{"formula": "Y solute at the (10-12)[1-210] symmetrical tilt grain boundary in hcp Ru", "case": "solute at the most compressed Ru site of the GB, 1 atom per 0.69 nm²", "xc": "r²SCAN", "remark": "this method missed its lab check", "dopant or impurity segregation energy, bulk Ru substitutional site as zero (negative if trapped) [eV]": 0.31}